{"formula": "a-InGaZnO4 (cooling rate 3 K/ps)", "case": "O atom (bonded to 1 In, 1 Ga and 2 Zn at 1.82 to 2.32 Å), pristine structure from quench run 5", "xc": "LAK on r²SCAN geometries", "remark": "such values missed their lab check; a learned potential made the glass", "quadrupole coupling C_Q of ¹⁷O [MHz]": 3.89}
{"formula": "anatase TiO2 with 1 Be for Ti and 2 F for O in 16 formula units", "case": "lowest arrangement found, stress-free, space group P1, the ideal anatase cell's axes a ≤ b", "xc": "r²SCAN+rVV10", "remark": "not checked against measurements", "lattice constant a [Å]": 3.771, "lattice constant b [Å]": 3.775, "lattice constant c [Å]": 9.503, "volume per formula unit [Å³]": 33.82, "largest deviation of a cell angle from 90° [degrees]": 0.3}
{"formula": "gaseous HfOCl", "case": "name: chlorooxohafnium", "xc": "ωB97M-V//ωB97X-D3(BJ)", "Hf 6s share of the extra electron's orbital in the relaxed anion [%]": 68, "Hf 5d share of the extra electron's orbital in the relaxed anion [%]": 17, "share of the extra electron's orbital in the relaxed anion that lies outside the free atoms' occupied shells [%]": 10, "root-mean-square radius of the extra electron's orbital in the relaxed anion [Å]": 2.1}
{"formula": "gaseous GaH2(NEt2)", "case": "name: (diethylamido)dihydridogallium", "xc": "CCSD(T)//ωB97X-D3(BJ)", "remark": "not checked against measurements; the ion is at best metastable", "adiabatic electron affinity [eV]": -0.04, "anion vertical detachment energy [eV]": 0.75}
{"formula": "gaseous TeH(CF3)", "case": "name: hydrido(trifluoromethyl)tellurium", "xc": "binary-encounter-Bethe (BEB) theory on Hartree-Fock orbitals with an ωB97M-V threshold", "remark": "not checked against measurements", "peak total electron-impact ionization cross section [Å²]": 8.76, "electron energy at the peak of the ionization cross section [eV]": 86}
{"formula": "gaseous WOBr3", "case": "name: tribromooxotungsten", "xc": "binary-encounter-Bethe (BEB) theory on Hartree-Fock orbitals with an ωB97M-V threshold", "remark": "not checked against measurements; Hartree-Fock's electronic state may differ from DFT's", "total electron-impact ionization cross section at 10 eV [Å²]": 0.159, "total electron-impact ionization cross section at 12 eV [Å²]": 0.417, "total electron-impact ionization cross section at 15 eV [Å²]": 2.28, "total electron-impact ionization cross section at 20 eV [Å²]": 6.33, "total electron-impact ionization cross section at 30 eV [Å²]": 11.4, "total electron-impact ionization cross section at 50 eV [Å²]": 15.3}
{"formula": "the aqueous oxidation of the Si-Ge bond of Si(OH)3-GeH3 (a cluster model of SiGe) by H2O2", "case": "3 further explicit waters, etchant at 1 mol/L, multistep oxidation", "xc": "PBE0-D3(BJ)/SMD//B3LYP-D4", "remark": "this method missed its lab check; the change with temperature is unreliable; ωB97M-V's barriers for Ge and SiGe are far above those from measured etch rates", "log10 of the Eyring rate per bond in s⁻¹ (80 °C, 1 mol/L of etchant)": -0.5}
{"formula": "MoN", "sg": "Pnma", "case": "Ru on N's site", "xc": "RPBE on r²SCAN geometries", "remark": "not checked against measurements; the perfect host can distort, which makes this less sure", "solution energy (against bulk Ru and N2) [eV]": 6.03}